Task: estimate the r²SCAN+rVV10 with HSE06 band edges result for N(Te) in Ba6Te3SeS2 [C2/m] (4g (0, 0.34, 0)).
Answer: transition level above valence band (+1/0) 0.54 eV, transition level below conduction band (+1/0) 1.81 eV, transition level above valence band (0/-1) 1.33 eV and transition level below conduction band (0/-1) 1.02 eV

Task: estimate the r²SCAN with HSE06 band edges result for H(i) in ordered Sr0.25Ca0.75O [Pm-3m].
Answer: transition level above valence band (+1/-1) 3.34 eV and transition level below conduction band (+1/-1) 1.68 eV

Task: estimate the r²SCAN with HSE06 band edges result for Sr on K's site in alpha-KHF2 [I4/mcm].
Answer: transition level above valence band (+1/0) 9.18 eV and transition level below conduction band (+1/0) 0.22 eV

Q: What does HSE06 give for Mn(Cu) in NdCuS2 [P2_1/c] (remark: 4f levels left out)?
A: The transition level above valence band (+1/0) is 1.89 eV and the transition level below conduction band (+1/0) is 0.17 eV.

Q: What does HSE06 give for F(O) in K2(OH)Br [P2_1/m]?
A: The transition level above valence band (+1/-1) is 3.84 eV and the transition level below conduction band (+1/-1) is 1.33 eV.

Task: estimate the HSE06 result for Li(C) in 4H-SiC (2a (0, 0, 0.19)) (remark: further charges may be stable).
Answer: transition level above valence band (+3/+2) 1.34 eV, transition level below conduction band (+3/+2) 1.80 eV, transition level above valence band (+2/+1) 1.46 eV, transition level below conduction band (+2/+1) 1.68 eV, transition level above valence band (+1/0) 2.04 eV and transition level below conduction band (+1/0) 1.11 eV

Q: What does PBE0 give for Y on La's site next to a vacancy of O in hexagonal La2O3 [P-3m1]?
A: The transition level above valence band (+2/+1) is 4.32 eV, the transition level above valence band (+1/0) is 4.54 eV and the transition level above valence band (0/-2) is 5.49 eV.

Task: estimate the r2SCAN result for the Cl(O)–Zn(Cu) pair in Cu2O [Pn-3m] (remark: the host may rearrange around Cl_O–Zn_Cu(-1)).
Answer: transition level above valence band (0/-1) 0.57 eV